## Al2AsSb in P3m1, neutral Sb vacancy (site 1 of 2), 32-atom cell, from the pure elements
HSE results
remark: doubtful: it includes the strain energy of another functional's geometry
formation energy: 3.7 eV

## BaAg2Zn2 in I4/mmm, (100) surface, 7.1 Å film
r²SCAN+SOC results
remark: doubtful
mean density of states in a window of roughly ±0.2 eV centred on E$_{F}$: 0.401 states/eV per atom

## Ca$_{4}$Zr$_{3}$TaN$_{8}$ in R-3m, rhombohedral, W-on-Zr substitution, substitution level 1/6
r²SCAN results
a-axis lattice constant: 6.492 Å
c lattice constant: 16.67 Å
⟨d$_{NN}$⟩ (dopant site, 6-fold coordination): 2.183 Å
ΔV/V (per-atom volumes): -1.796 %

## copper aluminate in I4$_{1}$/amd, tetragonal, Au-on-Cu substitution, substitution level 1/4
GGA-PBEsol results
a-axis lattice constant: 5.770 Å
c lattice constant: 8.183 Å
⟨d$_{NN}$⟩ (dopant site, 4-fold coordination): 2.096 Å
ΔV/V (per-atom volumes): 3.140 %